{"compound": "amorphous ternary oxide containing indium and gallium in a mole ratio of 1 to 2", "system": "O atom (bonded to 3 Ga; 3.08 Å from the defect) at an O vacancy with two H 3.5 and 4.1 Å away (charge 0; as two H on metals; the missing O was bonded to 1 In and 2 Ga; the metals nearest to the vacant site are Ga at 2.0 Å, In at 2.0 Å, Ga at 2.3 Å, In at 3.0 Å and In at 3.5 Å)", "method": "r2SCAN", "remark": "not checked against measurements; a learned potential made the glass; with the core hole its sign may differ", "initial-state O 1s binding-energy shift (relative to its element's mean in the defect-free film) [eV]": 0.03, "initial-state O 1s binding-energy shift (relative to the same atom without the defect) [eV]": -0.01}
{"compound": "amorphous In2O3 (a-In2O3)", "system": "O atom (bonded to 4 In; to 3 In without the defect; 3.67 Å from the defect) at an O vacancy (charge 0; the missing O was bonded to 3 In; nearest metals In at 1.9 Å, In at 2.0 Å, In at 2.3 Å, In at 2.5 Å and In at 3.4 Å)", "method": "r2SCAN", "remark": "not checked against measurements; a learned potential made the glass; it may ionize in a larger cell; includes a lasting rearrangement of the glass; with the core hole its sign may differ", "initial-state O 1s binding-energy shift (relative to its element's mean in the defect-free film) [eV]": 0.46, "initial-state O 1s binding-energy shift (relative to the same atom without the defect) [eV]": 0.70}
{"compound": "amorphous 1:1:4 indium-gallium-zinc oxide", "system": "O atom (neighbours Ga at 1.81 Å (which has 4 O), Zn at 1.95 Å (4 O), Zn at 1.95 Å (4 O)), defect-free, quenched sample 5", "method": "r2SCAN", "remark": "not checked against measurements; a learned potential made the glass", "initial-state O 1s binding-energy shift (relative to its element's mean in the defect-free film) [eV]": -0.44}
{"compound": "amorphous ternary oxide containing indium and gallium in a mole ratio of 2 to 1", "system": "O atom (bonded to 2 In and 1 Ga; 2.98 Å from the defect) at an O vacancy holding one H (charge +1; as H on metal; the missing O was bonded to 1 In and 2 Ga; nearest metals Ga at 1.9 Å, Ga at 2.5 Å, In at 2.6 Å, In at 2.9 Å and Ga at 3.6 Å)", "method": "r2SCAN", "remark": "not checked against measurements; a learned potential made the glass; without the cell's charged background, about 0.2 eV higher per unit of positive charge; with the core hole its sign may differ", "initial-state O 1s binding-energy shift (relative to its element's mean in the defect-free film) [eV]": -0.04, "initial-state O 1s binding-energy shift (relative to the same atom without the defect) [eV]": -0.05}
{"compound": "amorphous InGaZnO4", "system": "O atom (bonded to 1 In, 1 Ga and 1 Zn; 3.28 Å from the defect) at interstitial H (charge -1; as a hydroxyl; nearest metals Ga at 2.6 Å, Ga at 2.7 Å, In at 2.9 Å, Ga at 3.0 Å and Ga at 3.4 Å)", "method": "r2SCAN", "remark": "not checked against measurements; a learned potential made the glass; metals trap two of the electrons, and in HSE06 such forms are almost never as stable as charge +1; includes a lasting rearrangement of the glass; without the cell's charged background, about 0.2 eV higher per unit of positive charge; with the core hole its sign may differ", "initial-state O 1s binding-energy shift (relative to its element's mean in the defect-free film) [eV]": -0.29, "initial-state O 1s binding-energy shift (relative to the same atom without the defect) [eV]": -0.07}
{"compound": "amorphous ternary oxide containing gallium and zinc in a mole ratio of 1 to 1", "system": "O atom (bonded to 1 Ga and 3 Zn; 2.73 Å from the defect) (the lower in shift of 2 such) at an O vacancy (charge +2; the missing O was bonded to 2 Ga and 2 Zn; nearest metals Ga at 1.8 Å, Ga at 2.0 Å, Zn at 2.1 Å, Zn at 2.6 Å and Zn at 3.4 Å)", "method": "r2SCAN", "remark": "not checked against measurements; a learned potential made the glass; without the cell's charged background, about 0.2 eV higher per unit of positive charge; with the core hole its sign may differ", "initial-state O 1s binding-energy shift (relative to its element's mean in the defect-free film) [eV]": 0.16, "initial-state O 1s binding-energy shift (relative to the same atom without the defect) [eV]": 0.48}
{"compound": "amorphous In-Zn oxide (In:Zn = 2:1)", "system": "O atom (bonded to 3 In; to 4 In without the defect; 2.43 Å from the defect) at an O vacancy holding one H (charge +1; as H on metal; the missing O was bonded to 4 In; nearest metals In at 2.1 Å, In at 2.2 Å, In at 2.4 Å, In at 2.8 Å and Zn at 3.7 Å)", "method": "r2SCAN", "remark": "not checked against measurements; a learned potential made the glass; the structure isn't a minimum in HSE06; without the cell's charged background, about 0.2 eV higher per unit of positive charge; with the core hole its sign may differ", "initial-state O 1s binding-energy shift (relative to its element's mean in the defect-free film) [eV]": -0.24, "initial-state O 1s binding-energy shift (relative to the same atom without the defect) [eV]": 0.24}
{"compound": "amorphous 3:2:1 indium-gallium-zinc oxide", "system": "O atom (bonded to 4 In; 3.08 Å from the defect) at an O vacancy (charge 0; the missing O was bonded to 3 In and 1 Ga; nearest metals In at 1.9 Å, In at 2.1 Å, In at 2.4 Å, Ga at 2.4 Å and Ga at 3.7 Å)", "method": "r2SCAN", "remark": "not checked against measurements; a learned potential made the glass; it may ionize in a larger cell; with the core hole its sign may differ", "initial-state O 1s binding-energy shift (relative to its element's mean in the defect-free film) [eV]": -0.15, "initial-state O 1s binding-energy shift (relative to the same atom without the defect) [eV]": -0.09}
{"compound": "amorphous In-Ga-Zn oxide (In:Ga:Zn = 1:1:2)", "system": "O atom (bonded to 1 In, 1 Ga and 1 Zn; 2.98 Å from the defect) at interstitial H (charge -1; as H on metal; nearest metals Ga at 1.6 Å, In at 2.2 Å, Zn at 2.6 Å, Zn at 2.7 Å and Ga at 3.6 Å)", "method": "r2SCAN", "remark": "not checked against measurements; a learned potential made the glass; usually not the lowest form at this charge; includes a lasting rearrangement of the glass; without the cell's charged background, about 0.2 eV higher per unit of positive charge; with the core hole its sign may differ", "initial-state O 1s binding-energy shift (relative to its element's mean in the defect-free film) [eV]": 0.03, "initial-state O 1s binding-energy shift (relative to the same atom without the defect) [eV]": 0.12}
{"compound": "amorphous 1:3:6 indium-gallium-zinc oxide", "system": "O atom (bonded to 2 Ga and 1 Zn; 3.81 Å from the defect) at an O vacancy (charge +2; the missing O was bonded to 4 Zn; nearest metals Zn at 2.4 Å, Zn at 2.8 Å, Zn at 3.0 Å, Zn at 3.1 Å and Ga at 3.6 Å)", "method": "r2SCAN", "remark": "not checked against measurements; a learned potential made the glass; includes a lasting rearrangement of the glass; without the cell's charged background, about 0.2 eV higher per unit of positive charge; with the core hole its sign may differ", "initial-state O 1s binding-energy shift (relative to its element's mean in the defect-free film) [eV]": 0.44, "initial-state O 1s binding-energy shift (relative to the same atom without the defect) [eV]": 0.02}
{"compound": "amorphous Ga2O3", "system": "O atom (bonded to 3 Ga; 3.89 Å from the defect) at interstitial H (charge -1; as a hydroxyl; nearest metals Ga at 2.4 Å, Ga at 2.4 Å, Ga at 2.6 Å, Ga at 2.6 Å and Ga at 2.6 Å)", "method": "r2SCAN", "remark": "not checked against measurements; a learned potential made the glass; metals trap two of the electrons; includes a lasting rearrangement of the glass; without the cell's charged background, about 0.2 eV higher per unit of positive charge; with the core hole its sign may differ", "initial-state O 1s binding-energy shift (relative to its element's mean in the defect-free film) [eV]": 0.49, "initial-state O 1s binding-energy shift (relative to the same atom without the defect) [eV]": 0.02}
{"compound": "amorphous ternary oxide containing indium and gallium in a mole ratio of 3 to 1", "system": "O atom (bonded to 3 In and 1 Ga; 3.27 Å from the defect) at an O vacancy holding one H (charge +1; as H on metal; the missing O was bonded to 4 In; nearest metals In at 2.0 Å, In at 2.2 Å, In at 2.4 Å, In at 2.6 Å and In at 3.3 Å)", "method": "r2SCAN", "remark": "not checked against measurements; a learned potential made the glass; without the cell's charged background, about 0.2 eV higher per unit of positive charge; with the core hole its sign may differ", "initial-state O 1s binding-energy shift (relative to its element's mean in the defect-free film) [eV]": 0.99, "initial-state O 1s binding-energy shift (relative to the same atom without the defect) [eV]": 0.15}
{"compound": "amorphous 1:4:1 indium-gallium-zinc oxide", "system": "O atom (bonded to 1 In and 2 Ga; 3.57 Å from the defect) at interstitial H (charge +1; as a hydroxyl; nearest metals Ga at 2.4 Å, In at 2.7 Å, Ga at 3.0 Å, Zn at 3.1 Å and Ga at 3.4 Å)", "method": "r2SCAN", "remark": "not checked against measurements; a learned potential made the glass; without the cell's charged background, about 0.2 eV higher per unit of positive charge; with the core hole its sign may differ", "initial-state O 1s binding-energy shift (relative to its element's mean in the defect-free film) [eV]": -0.24, "initial-state O 1s binding-energy shift (relative to the same atom without the defect) [eV]": 0.05}
{"compound": "amorphous 4:1:1 indium-gallium-zinc oxide", "system": "O atom (bonded to 1 In, 1 Ga and 1 Zn; to 2 In, 1 Ga and 1 Zn without the defect; 2.66 Å from the defect) at an O vacancy holding one H (charge -1; as H on metal; the missing O was bonded to 3 In; nearest metals In at 1.4 Å, In at 2.2 Å, In at 2.6 Å, In at 3.6 Å and Ga at 3.8 Å)", "method": "r2SCAN", "remark": "not checked against measurements; a learned potential made the glass; metals trap two of the electrons, and in HSE06 such forms are almost never as stable as charge +1; includes a lasting rearrangement of the glass; without the cell's charged background, about 0.2 eV higher per unit of positive charge; with the core hole its sign may differ", "initial-state O 1s binding-energy shift (relative to its element's mean in the defect-free film) [eV]": -0.62, "initial-state O 1s binding-energy shift (relative to the same atom without the defect) [eV]": -0.54}
{"compound": "amorphous ternary oxide containing gallium and zinc in a mole ratio of 2 to 1", "system": "O atom (bonded to 2 Ga and 2 Zn; 3.24 Å from the defect) at interstitial H (charge +1; as a hydroxyl; nearest metals Zn at 2.3 Å, Ga at 2.4 Å, Zn at 2.8 Å, Ga at 3.0 Å and Ga at 3.1 Å)", "method": "r2SCAN", "remark": "not checked against measurements; a learned potential made the glass; without the cell's charged background, about 0.2 eV higher per unit of positive charge; with the core hole its sign may differ", "initial-state O 1s binding-energy shift (relative to its element's mean in the defect-free film) [eV]": 0.47, "initial-state O 1s binding-energy shift (relative to the same atom without the defect) [eV]": 0.15}
{"compound": "amorphous In-Ga-Zn oxide (In:Ga:Zn = 5:1:6)", "system": "O atom (bonded to 2 In and 1 Ga; 3.83 Å from the defect) at an O vacancy holding one H (charge -1; as H on metal; the missing O was bonded to 2 In and 2 Zn; nearest metals Zn at 2.0 Å, In at 2.0 Å, Zn at 2.2 Å, In at 2.4 Å and Zn at 3.1 Å)", "method": "r2SCAN", "remark": "not checked against measurements; a learned potential made the glass; it may ionize in a larger cell; metals trap two of the electrons, and in HSE06 such forms are almost never as stable as charge +1; without the cell's charged background, about 0.2 eV higher per unit of positive charge; with the core hole its sign may differ", "initial-state O 1s binding-energy shift (relative to its element's mean in the defect-free film) [eV]": 0.12, "initial-state O 1s binding-energy shift (relative to the same atom without the defect) [eV]": 0.03}
{"compound": "amorphous ternary oxide containing indium and gallium in a mole ratio of 1 to 5", "system": "O atom (bonded to 1 In and 2 Ga; 3.20 Å from the defect) at an O vacancy (charge 0; the missing O was bonded to 1 In and 2 Ga; nearest metals Ga at 1.3 Å, Ga at 1.8 Å, In at 2.4 Å, Ga at 3.3 Å and Ga at 3.6 Å)", "method": "r2SCAN", "remark": "not checked against measurements; a learned potential made the glass; with the core hole its sign may differ", "initial-state O 1s binding-energy shift (relative to its element's mean in the defect-free film) [eV]": -0.47, "initial-state O 1s binding-energy shift (relative to the same atom without the defect) [eV]": 0.28}
{"compound": "amorphous 3:1:2 indium-gallium-zinc oxide", "system": "O atom (bonded to 1 In, 1 Ga and 1 Zn; 3.91 Å from the defect) at interstitial H (charge -1; as a hydroxyl; nearest metals Ga at 2.3 Å, Zn at 2.6 Å, In at 2.7 Å, Ga at 2.8 Å and In at 2.8 Å)", "method": "r2SCAN", "remark": "not checked against measurements; a learned potential made the glass; it may ionize in a larger cell; metals trap two of the electrons, and in HSE06 such forms are almost never as stable as charge +1; without the cell's charged background, about 0.2 eV higher per unit of positive charge; with the core hole its sign may differ", "initial-state O 1s binding-energy shift (relative to its element's mean in the defect-free film) [eV]": 0.26, "initial-state O 1s binding-energy shift (relative to the same atom without the defect) [eV]": 0.09}
{"compound": "amorphous ternary oxide containing gallium and zinc in a mole ratio of 5 to 1", "system": "O atom (bonded to 3 Ga; 3.54 Å from the defect) at interstitial H (charge -1; as a hydroxyl; nearest metals Ga at 2.3 Å, Ga at 2.4 Å, Ga at 2.4 Å, Zn at 2.7 Å and Ga at 3.1 Å)", "method": "r2SCAN", "remark": "not checked against measurements; a learned potential made the glass; metals trap two of the electrons; includes a lasting rearrangement of the glass; without the cell's charged background, about 0.2 eV higher per unit of positive charge; with the core hole its sign may differ", "initial-state O 1s binding-energy shift (relative to its element's mean in the defect-free film) [eV]": -0.43, "initial-state O 1s binding-energy shift (relative to the same atom without the defect) [eV]": -0.21}
{"compound": "amorphous 3:1:1 indium-gallium-zinc oxide", "system": "O atom (bonded to 2 In and 1 Ga; 3.16 Å from the defect) at an O vacancy holding one H (charge -1; as H on metal; the missing O was bonded to 3 In and 1 Zn; nearest metals In at 2.0 Å, Zn at 2.2 Å, In at 2.3 Å, In at 2.3 Å and Ga at 3.0 Å)", "method": "r2SCAN", "remark": "not checked against measurements; a learned potential made the glass; it may ionize in a larger cell; metals trap two of the electrons, and in HSE06 such forms are almost never as stable as charge +1; includes a lasting rearrangement of the glass; without the cell's charged background, about 0.2 eV higher per unit of positive charge; with the core hole its sign may differ", "initial-state O 1s binding-energy shift (relative to its element's mean in the defect-free film) [eV]": -0.28, "initial-state O 1s binding-energy shift (relative to the same atom without the defect) [eV]": 0.02}
{"compound": "amorphous 1:3:2 indium-gallium-zinc oxide", "system": "O atom (bonded to 1 In, 1 Ga and 2 Zn; 3.10 Å from the defect) at interstitial H (charge -1; as a hydroxyl; nearest metals Zn at 2.6 Å, Zn at 2.7 Å, Ga at 2.7 Å, In at 2.8 Å and Ga at 2.9 Å)", "method": "r2SCAN", "remark": "not checked against measurements; a learned potential made the glass; metals trap two of the electrons, and in HSE06 such forms are almost never as stable as charge +1; without the cell's charged background, about 0.2 eV higher per unit of positive charge; with the core hole its sign may differ", "initial-state O 1s binding-energy shift (relative to its element's mean in the defect-free film) [eV]": -0.06, "initial-state O 1s binding-energy shift (relative to the same atom without the defect) [eV]": -0.02}
{"compound": "amorphous ternary oxide containing indium and zinc in a mole ratio of 1 to 5", "system": "O atom (bonded to 1 In and 3 Zn; 2.96 Å from the defect) (the higher in shift of 2 such) at an O vacancy (charge +2; the missing O was bonded to 2 In and 2 Zn; nearest metals Zn at 2.3 Å, Zn at 2.4 Å, In at 2.4 Å, In at 2.7 Å and Zn at 2.9 Å)", "method": "r2SCAN", "remark": "not checked against measurements; a learned potential made the glass; without the cell's charged background, about 0.2 eV higher per unit of positive charge; with the core hole its sign may differ", "initial-state O 1s binding-energy shift (relative to its element's mean in the defect-free film) [eV]": 0.31, "initial-state O 1s binding-energy shift (relative to the same atom without the defect) [eV]": 0.30}
{"compound": "amorphous In-Ga-Zn oxide (In:Ga:Zn = 2:1:3)", "system": "O atom (bonded to 2 In and 2 Zn; 2.88 Å from the defect) at an O vacancy holding one H (charge -1; as H on metal; the missing O was bonded to 1 In, 1 Ga and 1 Zn; nearest metals Zn at 1.7 Å, Ga at 1.7 Å, In at 2.3 Å, In at 2.8 Å and Zn at 3.2 Å)", "method": "r2SCAN", "remark": "not checked against measurements; a learned potential made the glass; it may ionize in a larger cell; metals trap two of the electrons, and in HSE06 such forms are almost never as stable as charge +1; without the cell's charged background, about 0.2 eV higher per unit of positive charge; with the core hole its sign may differ", "initial-state O 1s binding-energy shift (relative to its element's mean in the defect-free film) [eV]": -0.12, "initial-state O 1s binding-energy shift (relative to the same atom without the defect) [eV]": -0.28}
{"compound": "amorphous ternary oxide containing indium and zinc in a mole ratio of 1 to 1", "system": "O atom (bonded to 2 In and 2 Zn; 2.62 Å from the defect) at an O vacancy with one H 3.4 Å away (charge -1; as H on metal; the missing O was bonded to 3 In and 1 Zn; the metals nearest to the vacant site are Zn at 1.6 Å, In at 1.9 Å, In at 1.9 Å, In at 2.8 Å and In at 3.4 Å)", "method": "r2SCAN", "remark": "not checked against measurements; a learned potential made the glass; it may ionize in a larger cell; metals trap two of the electrons, and in HSE06 such forms are almost never as stable as charge +1; without the cell's charged background, about 0.2 eV higher per unit of positive charge; with the core hole its sign may differ", "initial-state O 1s binding-energy shift (relative to its element's mean in the defect-free film) [eV]": 0.26, "initial-state O 1s binding-energy shift (relative to the same atom without the defect) [eV]": 0.06}
{"compound": "amorphous ternary oxide containing gallium and zinc in a mole ratio of 1 to 5", "system": "O atom (bonded to 1 Ga and 3 Zn; 2.95 Å from the defect) at interstitial H (charge -1; as H on metal; nearest metals Zn at 1.7 Å, Zn at 2.0 Å, Zn at 2.4 Å, Zn at 2.5 Å and Zn at 2.9 Å)", "method": "r2SCAN", "remark": "not checked against measurements; a learned potential made the glass; usually not the lowest form at this charge; without the cell's charged background, about 0.2 eV higher per unit of positive charge; with the core hole its sign may differ", "initial-state O 1s binding-energy shift (relative to its element's mean in the defect-free film) [eV]": 0.01, "initial-state O 1s binding-energy shift (relative to the same atom without the defect) [eV]": -0.04}
{"compound": "amorphous 5:1:3 indium-gallium-zinc oxide", "system": "O atom (neighbours Zn at 2.08 Å (which has 4 O), In at 2.17 Å (6 O), In at 2.18 Å (6 O), In at 2.29 Å (5 O)), defect-free, quenched sample 5", "method": "r2SCAN", "remark": "not checked against measurements; a learned potential made the glass", "initial-state O 1s binding-energy shift (relative to its element's mean in the defect-free film) [eV]": -0.02}
{"compound": "amorphous 2:3:1 indium-gallium-zinc oxide", "system": "O atom (bonded to 3 In and 1 Ga; 2.96 Å from the defect) at an O vacancy (charge +2; the missing O was bonded to 2 In and 2 Ga; nearest metals Ga at 2.4 Å, In at 2.5 Å, Ga at 2.6 Å, In at 2.9 Å and In at 3.6 Å)", "method": "r2SCAN", "remark": "not checked against measurements; a learned potential made the glass; without the cell's charged background, about 0.2 eV higher per unit of positive charge; with the core hole its sign may differ", "initial-state O 1s binding-energy shift (relative to its element's mean in the defect-free film) [eV]": 1.02, "initial-state O 1s binding-energy shift (relative to the same atom without the defect) [eV]": 0.53}
{"compound": "amorphous ternary oxide containing indium and gallium in a mole ratio of 1 to 1", "system": "O atom (bonded to 2 In and 1 Ga; 3.72 Å from the defect) at an O vacancy holding one H (charge -1; as H on metal; the missing O was bonded to 3 In and 1 Ga; nearest metals In at 1.6 Å, Ga at 1.7 Å, In at 2.4 Å, In at 2.4 Å and Ga at 3.6 Å)", "method": "r2SCAN", "remark": "not checked against measurements; a learned potential made the glass; metals trap two of the electrons, and in HSE06 such forms are almost never as stable as charge +1; without the cell's charged background, about 0.2 eV higher per unit of positive charge; with the core hole its sign may differ", "initial-state O 1s binding-energy shift (relative to its element's mean in the defect-free film) [eV]": -0.32, "initial-state O 1s binding-energy shift (relative to the same atom without the defect) [eV]": 0.09}
{"compound": "amorphous In-Zn oxide (In:Zn = 1:2)", "system": "O atom (bonded to 4 Zn; 2.93 Å from the defect) at an O vacancy holding one H (charge +1; as H on metal; the missing O was bonded to 2 In and 2 Zn; nearest metals Zn at 1.9 Å, In at 2.3 Å, Zn at 2.6 Å, In at 2.7 Å and Zn at 3.1 Å)", "method": "r2SCAN", "remark": "not checked against measurements; a learned potential made the glass; without the cell's charged background, about 0.2 eV higher per unit of positive charge; with the core hole its sign may differ", "initial-state O 1s binding-energy shift (relative to its element's mean in the defect-free film) [eV]": 0.34, "initial-state O 1s binding-energy shift (relative to the same atom without the defect) [eV]": 0.09}
{"compound": "amorphous ternary oxide containing gallium and zinc in a mole ratio of 1 to 2", "system": "O atom (bonded to 1 Ga and 2 Zn; to 1 Ga and 3 Zn without the defect; 3.29 Å from the defect) at an O vacancy holding one H (charge +1; as H on metal; the missing O was bonded to 3 Ga; nearest metals Ga at 1.8 Å, Ga at 1.9 Å, Ga at 2.5 Å, Zn at 3.4 Å and Zn at 3.6 Å)", "method": "r2SCAN", "remark": "not checked against measurements; a learned potential made the glass; includes a lasting rearrangement of the glass; without the cell's charged background, about 0.2 eV higher per unit of positive charge; with the core hole its sign may differ", "initial-state O 1s binding-energy shift (relative to its element's mean in the defect-free film) [eV]": -0.06, "initial-state O 1s binding-energy shift (relative to the same atom without the defect) [eV]": -0.25}
{"compound": "amorphous In-Ga-Zn oxide (In:Ga:Zn = 2:1:2)", "system": "O atom (bonded to 1 In, 1 Ga and 1 Zn; 3.73 Å from the defect) at an O vacancy (charge +2; the missing O was bonded to 1 In, 1 Ga and 2 Zn; nearest metals Ga at 2.1 Å, Zn at 2.4 Å, In at 2.6 Å, Zn at 2.8 Å and In at 3.1 Å)", "method": "r2SCAN", "remark": "not checked against measurements; a learned potential made the glass; includes a lasting rearrangement of the glass; without the cell's charged background, about 0.2 eV higher per unit of positive charge; with the core hole its sign may differ", "initial-state O 1s binding-energy shift (relative to its element's mean in the defect-free film) [eV]": -0.58, "initial-state O 1s binding-energy shift (relative to the same atom without the defect) [eV]": -0.04}